[PW6B95-D3(BJ)//ωB97X-D3(BJ)] Ga(C2H5)(NH2)2···NH3 precursor complex on the gas-phase protolysis pathway to Ga(NH2)3 + C2H6, singlet (remark: not checked against measurements): enthalpy at 298 K relative to the separated reactants = -51.2 kJ/mol
[ωB97M-V//ωB97X-D3(BJ)] gas-phase ligand exchange via proton transfer IrCl(CO)3 + HN(CH3)2 → Ir(N(CH3)2)(CO)3 + HCl (remark: this method missed its lab check on transition metals' reaction enthalpies): reaction enthalpy at 298 K = 101.1 kJ/mol, Gibbs energy of reaction at 100 °C and 1 bar = 112.5 kJ/mol, Gibbs energy of reaction at 200 °C and 1 bar = 115.6 kJ/mol, Gibbs energy of reaction at 300 °C and 1 bar = 118.5 kJ/mol, Gibbs energy of reaction at 400 °C and 1 bar = 121.3 kJ/mol
[DD-PBE0 on HSE06 geometries] monoclinic ZrO2 (P21/c), N-N pair (N(O)–N(O)), charge +3, spin 1/2, on the O site with 3 Zr at a mean 2.09 Å and the O site with 3 Zr at a mean 2.09 Å, about C1 symmetry, nucleus: Zr with 5 O at 2.01 to 2.13 Å and 2 N at 2.30 to 2.36 Å, 2.3 Å from the atom with the most spin: quadrupole coupling eQVzz/h of ⁹¹Zr = 54.8 MHz, net spin on the atom (in its Voronoi cell) = 0.079 electrons
[rev-vdW-DF2] Ir(111) (clean), band of the rock of CH3 bonded to C (mixed with the bend of CH bonded to two C and Ru; 2 modes per cell) at the reacting site after the step Ru(EtCp)2 → C14H17Ru* + H* (Ru(EtCp)2 dissociates at a C-H bond of an ethyl's CH3), 1.0 nm² cell (remark: such values missed their lab check in r2SCAN+rVV10; the product may have lower forms): harmonic wavenumber (intensity-weighted mean) = 1038 cm-1
[HSE06-D3(BJ)//r²SCAN+rVV10] bare (0001)-oriented α-Al2O3 substrate, reaction BCl3 → BCl2* + Cl* (dissociative adsorption), 1.37 nm² cell (remark: r2SCAN+rVV10 missed its lab check on barriers): activation barrier (from the adsorbed state) = 0.10 eV, transition-state energy (relative to the separated reactants) = -2.03 eV
[PBE0-D3(BJ)//ωB97X-D3(BJ)] CuI + SiCl3 → Cu + SiCl3I (abstraction, gas phase) (remark: the same calculation in ωB97M-V missed its lab check on activation energies; the saddle lies below the separated products): activation enthalpy at 298 K (from separated reactants, doublet path) = -41.5 kJ/mol
[DFT (r2SCAN)] Sr-Nb co-doped m-ZrO2 (P21/c), 3.12 cat% Sr and 6.25 cat% Nb, stress-free, one quasi-random Zr29Nb2SrO64 cell (remark: not checked against measurements): energy relative to the polar Pca21 phase = -43.3 meV per formula unit
[hybrid DFT (HSE06)] rutile SnO2 (P42/mnm), Ga-Ga pair (Ga(Sn)–Ga(Sn)), charge -1, spin 1/2, about Cs symmetry, nucleus: Ga with 6 O at 1.94 to 2.17 Å, part of the defect, 2.17 Å from the atom with the most spin (remark: the isotropic part lacks core polarization): isotropic ⁶⁹Ga hyperfine coupling a = -35.6 MHz, axial ⁶⁹Ga hyperfine coupling b (A∥ = a + 2b) = -0.59 MHz
[PBEsol on HSE06 geometries] hexagonal La2O3, Al-Y pair (Al(La)–Y(La)), charge -1, spin 1/2, about Cs symmetry, nucleus: Y with 7 O at 2.20 to 2.99 Å and 1 Al at 3.19 Å, part of the defect and with the most spin: net spin on the atom (in its Voronoi cell) = 0.103 electrons
[rev-vdW-DF2] single Na atom adsorbed on Si(111) with a monolayer of F (one atop each top-layer Si atom) (remark: the same calculation in r2SCAN+rVV10 missed its lab check on barriers; an idealized termination): hopping diffusion barrier in the easiest direction = 0.180 eV
[DFT (LDA)] an SnS-type monolayer of SnGeSe2 (Ge and Se above, Sn and Se below), in a form with no polar shift, on its own relaxed lattice (remark: not checked against measurements): energy relative to the polar form = 32.30 meV per 4-atom cell
[hybrid DFT (HSE06)] hafnon (HfSiO4), F atom occupying an O lattice site, net spin 1 μB at charge 0 and 0 μB at charge -1 (remark: one charge is never the lowest (negative U); such barriers missed their lab check, and real ones can be far lower): classical capture barrier from the configuration-coordinate curves (electron capture at charge 0) = 0.06 eV, Marcus capture barrier (electron capture at charge 0) = 0.05 eV, classical capture barrier from the configuration-coordinate curves (hole capture at charge -1) = 1.83 eV, Marcus capture barrier (hole capture at charge -1) = 1.09 eV